Computed values

The neutral H self-interstitial in Rb₂H₂SeO₂Cl₄ (Cmc2₁, No. 36) (44-atom cell, from the pure elements) was studied in GGA-PBEsol, where its defect formation enthalpy ΔH_f equals 0.5 eV. The neutral Ar interstitial in CsAlC₂O₆ (R-3, No. 148) (40-atom cell, from the pure elements) was studied in r²SCAN, where its defect formation enthalpy ΔH_f equals 1.6 eV. Within SevenNet-l3i5 (machine-learned potential), the neutral O interstitial in Sc₅Bi₄Te (I4/m, No. 87) (30-atom cell, from the pure elements) is found to have a defect formation enthalpy ΔH_f of -3.4 eV. The neutral Li interstitial in RbKPb₂As₂ (P3m1, No. 156) (24-atom cell, from the pure elements) was studied in MS1 (remark: doubtful), where its defect formation enthalpy ΔH_f equals 0.1 eV. Within LDA, a neutral Rh vacancy in Ca₂RhZn₃ (R-3m, No. 166) (24-atom cell, from the pure elements) (remark: doubtful: it includes the strain energy of another functional's geometry) is found to have a defect formation enthalpy ΔH_f of 2.0 eV. Within HSE06, a neutral Ti vacancy (next to 8 Si, 2 Ti and 2 V) in ZrTi₃V₂Si₆ (Pm, No. 6) (24-atom cell, from the pure elements) (remark: doubtful: it includes the strain energy of another functional's geometry) is found to have a defect formation enthalpy ΔH_f of 2.3 eV. Within GGA-PBEsol, a neutral Hf antisite on the Ni site in Hf₄NiSi (P4/mcc, No. 124) (24-atom cell, from the pure elements) is found to have a defect formation enthalpy ΔH_f of 2.4 eV. Within GGA-PBEsol, the neutral C interstitial in Nb₅S₂ (P-1, No. 2) (28-atom cell, S-rich) is found to have a defect formation enthalpy ΔH_f of -0.7 eV. A neutral Be antisite on the Zn site (site 1 of 4) in Be₂Zn₄SSe₅ (P3m1, No. 156) (48-atom cell, from the pure elements) was studied in TM (remark: doubtful: it includes the strain energy of another functional's geometry), where its defect formation enthalpy ΔH_f equals -0.3 eV. Within AM05, a neutral Ru vacancy in RuAgO₄ (C2/c, No. 15) (24-atom cell, from the pure elements) (remark: doubtful: it includes the strain energy of another functional's geometry) is found to have a defect formation enthalpy ΔH_f of 9.4 eV. Within r2SCAN+D3(BJ), a neutral I-on-Br antisite in Na3BrI2 (Immm) (30-atom cell, from the pure elements) is found to have a defect formation enthalpy ΔH_f of 0.5 eV. A neutral In vacancy in InAlSe₂ (Cc, No. 9) (32-atom cell, from the pure elements) was studied in GGA-PBEsol, where its defect formation enthalpy ΔH_f equals 0.7 eV. A neutral Cu vacancy (site 2 of 2) in RhCu₂In (I-4m2, No. 119) (32-atom cell, from the pure elements) was studied in HSE06 (remark: doubtful: it includes the strain energy of another functional's geometry), where its defect formation enthalpy ΔH_f equals 0.9 eV. Within mBEEF, a neutral Cd vacancy (next to 4 S) in Cd₃S₂Te (P3m1, No. 156) (24-atom cell, from the pure elements) (remark: doubtful: it includes the strain energy of another functional's geometry) is found to have a defect formation enthalpy ΔH_f of 3.4 eV. Within GGA-PBEsol, the neutral Ba self-interstitial in Ba₈RhPt₃ (R-3m, No. 166) (24-atom cell, from the pure elements) is found to have a defect formation enthalpy ΔH_f of 1.5 eV. Within SevenNet-0 (machine-learned potential), a neutral Ni-on-Zn antisite (next to 5 Cu and 3 Ni) in NiCu2Zn3 (P-3m1) (36-atom cell, from the pure elements) is found to have a defect formation enthalpy ΔH_f of 0.3 eV.